Calculated properties

Compound, Space group, System, Method, Remark, Result
KZn2Po2, P2_1/c, -, DFT-r2SCAN, -, energy of formation -0.5 eV/atom
AsF, P-1, -, r2SCAN+rVV10, -, volume 19 Å³/atom
NbAsS5, C2/m, -, r2SCAN+rVV10, -, volume 22 Å³/atom
B2S, I4_1/amd, (112)-oriented surface, DFT-r2SCAN, may be polar, surface energy 1.9 J/m2
PtHg intermetallic, P6/mmm, (0001)-oriented surface, DFT-r2SCAN, -, work function 4.7 eV
bismuth scandium oxide (BiSc2O5), Cc, -, r2SCAN+rVV10, -, volume 13 Å³/atom
YPaFe4 intermetallic, F-43m, -, DFT-r2SCAN, -, energy of formation 0.1 eV/atom
barium gadolinium palladium oxide (BaGd2PdO5), P4/mbm, -, DFT-HSE06, -, computed band gap 4.0 eV
3R-CaSi2, R-3m, -, r2SCAN+rVV10, -, net moment 0.0 μB/atom
Cs2MgFe(CN)6, Fm-3m, -, DFT-r2SCAN, -, energy of formation -0.4 eV/atom
Ga8O5(BO4)(BO3)3, Cm, -, r2SCAN+rVV10, -, bulk modulus 147 GPa
sodium silver fluoride (NaAgF2), R-3m, -, DFT-r2SCAN, -, volume 15 Å³/atom